Calculated properties

r²SCAN+SOC run on ScHf2Al9 (space group P4/mmm, #123), Va_Al⁰ (site 4 of 4), 24-atom cell finished: electronic density of states near the Fermi level (within about 0.4 eV) = 0.340 states/eV per atom
r²SCAN+D4 run on Na3Sr3Sb2Bi(10-10) surface (space group P-62m, #189), 7.1 Å film finished: electron affinity χ = 2.49 eV
vdW-DF3-opt2 run on PtPd2Te6, (11-20) film, about 10 Å thick ({10-10} on the underlying hexagonal axes), with Se for the outermost Te finished: electronic density of states near the Fermi level (within about 0.2 eV) = 0.474 states/eV per atom
PBEsol run on CaPb (space group P4/mmm), (110) surface, 20.1 Å film finished: electronic density of states near the Fermi level (within about 0.2 eV) = 0.482 states/eV per atom
optB86b-vdW run on IrNi2 (space group I4/mmm, #139), Pt_Ir, 5.88% Pt finished: electronic density of states near the Fermi level (within about 0.4 eV) = 1.690 states/eV per atom
HSE06 run on La2Rh3Ge (space group R-3m, #166), Va_La⁰, 24-atom cell, from the pure elements (remark: doubtful: it includes the strain energy of another functional's geometry) finished: E_form = 1.46 eV
PBEsol run on Cd4S2SeTe (space group Amm2, #38) finished: ΔHf = -0.52 eV per atom
PET-OMAD-S (machine-learned potential) run on LaLu3Te2SeS (space group Pm) finished: average volume per atom = 24.9 Å^3/atom
PBEsol+SOC run on YFePdSi2(100) surface (space group I-4m2, #119), 5.9 Å film (remark: doubtful) finished: magnetic moment per atom = 0.11 μB/atom
rMS-RPBEl run on LaSc5Rh4(101) surface (space group P4/mmm, #123), 12.6 Å film (remark: doubtful) finished: electronic density of states near the Fermi level (within about 0.2 eV) = 0.642 states/eV per atom
GW (G0W0 from r²SCAN) run on TlF, (010) film, about 9 Å thick, with Cs for the outermost Tl (remark: doubtful) finished: calculated lowest direct bandgap = 5.707 eV
PBEsol run on MgBeCd2Te4 (space group Cm, #8), Va_Cd⁰ (site 2 of 2), 48-atom cell, from the pure elements (remark: doubtful: it relaxed to a cell whose proportions differ from the given one's by over 8%) finished: E_form = 2.24 eV
PBEsol run on CdAlSbSe(11-20) surface (space group R3m, #160), 6.5 Å film finished: VBM depth below vacuum = 5.27 eV
r²SCAN+SOC run on TmAl2 (space group Fd-3m, #227) finished: electronic density of states near the Fermi level (within about 0.4 eV) = 1.291 states/eV per atom, maximum site-projected spin moment = 1.536 μ_B, maximum absolute m_orb over all atomic sites = 1.079 μ_B
HISS+SOC run on TaNbVW (space group F-43m, #216) finished: electronic density of states near the Fermi level (within about 0.2 eV) = 1.107 states/eV per atom, mean magnitude of the group velocity on the Fermi surface = 5.373 10⁵ m/s
rVV10 run on MgSb4Te7 (space group P-3m1), neutral Sb vacancy (site 1 of 2), 48-atom cell finished: calculated widest gap in the density of states around EF = 0.203 eV, calculated HOMO-LUMO gap = 0.000 eV
BEEF-vdW run on W2Mo8Cr(100) surface (space group C2/m, #12), 7.6 Å film finished: WF = 4.45 eV
MACE-MPA-0 (machine-learned potential) run on Cs2ZrSe3 (space group Cmcm), neutral Se vacancy (6-fold site), 24-atom cell, from the pure elements finished: E_form = 3.34 eV
GFN1-xTB (tight binding) run on Nb2Se (space group P4/nmm, #129) (remark: doubtful: it relaxed to a cell whose proportions differ from the given one's by over 8%) finished: electronic density of states near the Fermi level (within about 0.4 eV) = 1.617 states/eV per atom
LDA run on RbCu4Se3 (space group P4/mmm, #123), Au_Cu, 1 in 16 (remark: doubtful: it includes the strain energy of another functional's geometry) finished: ΔE_sub = 0.72 eV
vdW-DF2 run on CaMgZn2Al2 (space group P-3m1) finished: electronic density of states near the Fermi level (within about 0.4 eV) = 0.386 states/eV per atom
r²SCAN run on SnPb5SeS5 (space group Pm) finished: average electron effective mass = 0.18 mₑ
HSE03 run on ScNi2P2(100) surface (space group I4/mmm, #139), 5.6 Å film finished: electronic density of states near the Fermi level (within about 0.2 eV) = 0.538 states/eV per atom
HSE06 run on Ca3Sn (space group P63/m, #176), Ca_i⁰, 24-atom cell, Ca-rich (remark: doubtful: it includes the strain energy of another functional's geometry) finished: E_form = 3.66 eV
r²SCAN+rVV10 run on LuF3 (space group Pm-3m, #221), S_F, 1 in 24 finished: ΔE_sub = 5.42 eV
HSEsol run on GaSn2Sb(110) surface (space group I-42d, #122), 9.0 Å film (remark: doubtful: it includes the strain energy of another functional's geometry) finished: surface energy = 0.69 J m⁻²
PET-OMat-S (machine-learned potential) run on Zr4CoAg (space group P4/mmm, #123) finished: C44 = 39.44 GPa, Poisson's ratio (Hill) = 0.337, longitudinal acoustic velocity (polycrystalline average) = 4.516 km/s, polycrystalline transverse sound velocity = 2.240 km/s, Debye temperature from elastic constants = 276.1 K
PBEsol run on HfPd4Al3 (space group R-3m, #166), Nb_Hf, 1 in 4 finished: electronic density of states near the Fermi level (within about 0.4 eV) = 0.498 states/eV per atom
PBEsol run on Ir3NiSi2 (space group Pmc21, #26), Ge_Si (next to 9 Ir and 1 Ni), 1 in 8 finished: electronic density of states near the Fermi level (within about 0.4 eV) = 0.583 states/eV per atom
r²SCAN run on FrCs3H4O4 (space group P1, #1) finished: compression modulus = 21 GPa
HSE06 run on Nb5Ru6Pt(001) surface (space group Immm, #71), 19.0 Å film finished: calculated band gap = 0.00 eV
PBEsol run on Ca4In2O (space group I41/amd, #141) finished: ΔHf = -1.18 eV per atom